First-principles data

At the RPBE level, diffusion of Ru along the Cu(111)–TaN(0001) coincidence boundary, with Ta-terminated WC-type TaN (4:3 supercell match, relative rotation 30°, with the strain (-0.6% and -0.6%) applied to TaN) (remark: the same calculation in r2SCAN missed its lab check; an idealized interface; may depend on the cell's width) shows an E(Ru_Cu + V_Cu pair) − E(most stable Ru state there) of 0.57 eV.